Co6 cluster on Co(0001), lowest heaped or upright form / RPBE / min. d(Co–Co), intracluster: 2.23 Å / shortest distance to a surface Co atom: 2.34 Å / net Bader charge of the cluster: 0.18 e / Hirshfeld net spin population N↑ − N↓ of the cluster: 11.9 μB / E_adh (vs. isolated cluster at its as-adsorbed geometry, positive if bound): 9.73 eV
IGZO (InGaZnO4) (P2/m), O self-interstitial complexed with a Hf-for-In substitution, Ga and Zn ordered in rows, charge -1, on the O site with 1 Zn at 1.98 Å and 3 In at 2.15 to 2.17 Å and the In site with 6 O at 2.15 to 2.21 Å, atom: O with 1 Hf at 2.04 Å, 2 Zn at 2.04 to 2.58 Å, 1 In at 2.06 Å and 4 O at 2.40 to 2.55 Å, part of the defect / r2SCAN ΔSCF (remark: such values missed their lab check) / O 1s core-level shift with respect to the site-averaged pristine bulk value: -1.81 eV / O 1s BE shift due to initial-state effects, relative to the pristine bulk value averaged over O sites: -1.75 eV / ΔEB(O 1s) due to final-state effects (vs. site-averaged O in the pristine host): -0.06 eV
Gd dopant on the Ga sublattice at the (10-10)-plane 180° domain wall in wurtzite GaN, the zigzag inversion boundary IDB*, charge 0, one defect per 99 Å² of wall, wall moving held flat / r2SCAN+rVV10 (remark: not checked against measurements) / domain-wall step barrier through the defect, easier direction: 3.390 eV / migration barrier for the domain-wall step through the defect, harder direction: 3.615 eV / Ea for domain-wall motion past the defect (overall, easy direction): 3.565 eV / overall energy barrier for the domain wall to pass the defect, harder direction: 3.615 eV / pristine-wall migration barrier for the same area of wall: 3.439 eV
anatase-type TiO2 containing 1 oxygen vacancy and 2 Ti-site Sc for every 12 formula units, lowest arrangement found, stress-free, space group P1, the ideal anatase cell's axes a ≤ b, single domain at 0 K and fixed strain / r2SCAN+rVV10 with PBEsol's Born charges and ε∞ (remark: this method missed its lab check; the cell is polar, so this may be a frozen ferroelectric's response) / average static dielectric constant: 34.8 / static κ along the a axis: 38.8 / b-axis static k value: 44.1 / static permittivity parallel to the c axis: 21.3
bare W(110) slab, reaction PhCOOH → C7H5O2* + H* (by C-H scission; PhCOOH = benzoic acid), 1.13 nm² cell / optB88-vdW//r2SCAN+rVV10 (remark: r2SCAN+rVV10 missed its lab check on barriers) / activation barrier from the adsorbed state: 0.97 eV / TS energy relative to separated reactants: -2.45 eV
isolated Cu adatom on Cu(100) with 0.25 ML of Sb substituted into the surface layer / r2SCAN+rVV10 (remark: the adatom is metastable, as it's lower once it enters or rearranges the surface; the added element's arrangement is assumed) / minimum adatom–Cu distance in the ground-state adsorption geometry: 2.35 Å / zad − z_top(clean) at the lowest-energy site: 1.09 Å / Bader charge at the most stable site: 0.03 e / adatom spin moment magnitude (Hirshfeld) at the preferred adsorption site: 0.00 μB
β-silicon carbide, Na at an interstitial site, charge +1, no free-carrier scattering, 1e20 defects/cm³ / PBEsol (partly with r2SCAN force constants) + T-matrix and Boltzmann transport (remark: the same calculation in r2SCAN missed its lab check on dopants that give free carriers; the defect's scattering is probably a little low) / mean defect-induced phonon scattering rate at 2 THz: 0.18 ns⁻¹ / mean defect-induced phonon scattering rate at 3 THz: 1.1 ns⁻¹ / mean defect-induced phonon scattering rate at 4 THz: 4.4 ns⁻¹ / mean defect-induced phonon scattering rate at 6 THz: 40 ns⁻¹ / mean defect-induced phonon scattering rate at 8 THz: 120 ns⁻¹ / mean defect-induced phonon scattering rate at 12 THz: 230 ns⁻¹
Si22C22O33H66 supercell representing low-k OSG (SiCOH) with one terminal methyl per Si, reaction Si-O + HF → Si-F + H-O of one molecule with one Si-O bond, at one 1.62 Å bond picked as typical, with the attacked Si bonded to 3 O and 1 C, and the leaving O to 2 Si at an angle of 150° to the bond / r2SCAN+rVV10 (remark: the glass is a bond-switching model) / zero-point energy correction to the pre-reaction complex energy (relative to the free gas and the empty glass): 0.07 eV / change in zero-point energy from the isolated gas molecule and empty glass to the transition state: 0.03 eV / zero-point vibrational energy correction to the reaction energy (isolated molecule and bare glass as reactants): 0.10 eV